chalcopyrite CuGaSe2, (1 1 0) face, t_film = 5.9 Å; LDA; conduction band minimum below the vacuum level 5.0 eV; vs observed: CuGaSe2 (I-42d): electron affinity = 4 eV
In2O3 (space group Pbcn, #60), (1 0 0) face, t_film = 4.0 Å; PBE; conduction band minimum below the vacuum level 5.2 eV; vs observed: In2O3 (Ia-3): electron affinity = 4.5 eV
ordered PbS0.75Se0.25 (space group R-3m, #166), (10-10) face, t_film = 6.1 Å; LDA; conduction band minimum below the vacuum level 4.5 eV
Cd2PCl (space group R3m, #160), (11-20) face, t_film = 8.6 Å; PBEsol; conduction band minimum below the vacuum level 4.4 eV
akimotoite (MgSiO3) (space group R-3, #148), (11-20) face, t_film = 4.7 Å; optB88-vdW; conduction band minimum below the vacuum level 3.2 eV
rhombohedral CrCl3 (space group R-3), sheet, 2 layers; rVV10; conduction band minimum below the vacuum level 5.0 eV
Ruddlesden–Popper Cs2CdCl4 (space group I4/mmm, #139), (1 0 0) face, t_film = 13.4 Å; PW91; conduction band minimum below the vacuum level 3.1 eV
ordered Ga0.5Al0.5P0.75As0.25 (space group Cm, #8), (0 1 0) face, t_film = 9.8 Å; PBE; conduction band minimum below the vacuum level 3.9 eV
MgZnO2 (space group R-3m), (11-20) surface, 5.9 Å film; PBE; conduction band minimum below the vacuum level 3.5 eV
cotunnite-type CaH2, (1 0 0) face, t_film = 11.8 Å; r2SCAN+D4; conduction band minimum below the vacuum level 2.0 eV
Ga2O3, (100) film, about 12 Å thick; LDA; conduction band minimum below the vacuum level 4.9 eV
LaCu2InO4 (space group C2/m), (010) surface, 9.1 Å film; HSE06; conduction band minimum below the vacuum level 2.3 eV
TiSiC2 (space group P3m1), (11-20) surface, 9.7 Å film; HSEsol; conduction band minimum below the vacuum level 3.0 eV
ordered Mg0.5Cd0.5Te (space group R3m, #160), (11-20) face, t_film = 13.9 Å; PBE; conduction band minimum below the vacuum level 3.9 eV
Na3PS4, thin (001)-oriented layer, around 14 Å in thickness, indices relative to the ordered structure's axes, outermost S exchanged for O; PBE; conduction band minimum below the vacuum level 2.5 eV
MgZn2O3 (space group P3m1), (11-20) surface, 8.2 Å film; PBE+D3(BJ); conduction band minimum below the vacuum level 4.0 eV